crystal	functional	remark	result
monoclinic ZrSe3(101)/cubic AlAs(110) interface, coincidence cell 2	r2SCAN+rVV10	-	work of separation W_sep 0.459 J m⁻²; minimum distance across the interface d_min 2.45 Å; dipole potential step across the interface 0.350 eV
cubic ScPdSb(110)/rhombohedral LaAlO3(10-14) interface	r2SCAN+rVV10	-	work of separation W_sep 1.03 J m⁻²; minimum distance across the interface d_min 2.01 Å; dipole potential step across the interface 0.784 eV
bct In(001) on half-Heusler DyNiSb(110)	r2SCAN+rVV10 with HSE06 band edges	this method failed a lab check: a barrier's change between two metals on one substrate; 4f levels left out	φBn 0.153 eV; φBp 0.278 eV
Fm-3m Na2O(110) on P4mm BaTiO3(110), fit 4	r2SCAN+rVV10 with HSE06 band edges	-	valence band discontinuity ΔEv (positive if higher in Na2O) 1.09 eV; conduction band discontinuity ΔEc (positive if higher in Na2O) 1.40 eV